DFT results

At the DFT-PBEsol level, a perovskite (SrTiO₃)_8 cell with Al occupying 1 and Ta occupying 1 of the Ti positions (lowest-energy configuration found, zero stress, space group Pm, pseudocubic axes with a ≤ b ≤ c) (remark: the same calculation in r2SCAN+rVV10 missed its lab check; the cell is polar, so this may be a frozen ferroelectric's response; omits the quantum motion that keeps real SrTiO3 non-polar) shows a soft TO mode frequency for E ∥ a of 98 1/cm, a soft TO mode frequency for E ∥ b of 126 1/cm, a soft phonon frequency for polarization along c of 63 1/cm, a soft-mode fraction of the ionic dielectric constant along a of 0.12, a soft-mode fraction of the ionic dielectric constant along b of 0.13 and a c-axis soft-mode contribution normalized to the c-axis ionic dielectric constant of 0.86.
According to RPBE ΔSCF on r²SCAN+rVV10 geometries, a surface Mo atom (bonded to O and 10 Mo, and to 2 O of the adsorbate; 1.1 Å below the adsorbate-free surface's top heavy atom; Mo-O 2.10 Å, Mo-Mo 2.64 to 3.19 Å, Mo-adsorbate O 2.13 to 2.34 Å) beside intact adsorbed hexafluoroacetylacetone (enol) on Mo(110) slab with a p(2×1) array of O adatoms in threefold-coordinated hollows (½ monolayer) (adsorbed at a surface density of 0.89 × 10¹⁴ per cm²) (remark: its lab check passed, but had no case like this; at best metastable, as a reacted form is lower) has a Mo 3d5/2 binding energy (referenced to the Fermi level, calibrated to one measured line) of 228.39 eV and a XPS chemical shift of Mo 3d5/2 from the substrate component of 0.49 eV.
At the r²SCAN+rVV10 level, β-Si₃N₄(0001) precovered with 6.0 F/nm² and 6.0 NH/nm², with 4.0 N/nm² each then replaced by 3 F (1.50 nm^2 surface supercell) (remark: a rebuilt layer, which a real surface needn't reach; from a provisional projection) shows an average ICOHP of the intact Si–N back bonds before surface modification (lifted surface Si bonded to 1 added F) of -8.20 eV and a mean ICOHP per surviving Si–N back bond on the modified surface (lifted surface Si bonded to 1 of the added F atoms) of -8.51 eV.
According to DD-PBE0, interstitial O₂ in low-density a-InGaZnO₄ (5.53 g/cm³) (EF = EC, O₂ gas reference) (remark: a learned potential made the glass; not checked against measurements, and a related check on crystals missed; without dispersion) has a formation energy SD over void-adjacent sites (net charge 0) of 0.33 eV, a formation energy SD over void-adjacent sites (net charge -1) of 0.33 eV and a formation energy SD over void-adjacent sites (net charge -2) of 0.42 eV.